Computed values

- Ni5Pt (Cmmm), -1% uniaxial strain along [001]: DFT-PBE volume 11.7 Å³ per atom
- TaNb4N5 (R-3m), at 4 GPa: DFT-PBEsol volume 10.4 Å³ per atom
- Cd3ZnSe4 (P21), +1.5% uniaxial strain along [001]: DFT-PBEsol volume 26.8 Å³ per atom
- Sc5Y2N7 (R-3m), +3% biaxial strain in the (0001) plane: PET-MAD-S 1.6 (machine-learned potential) volume 12.8 Å³ per atom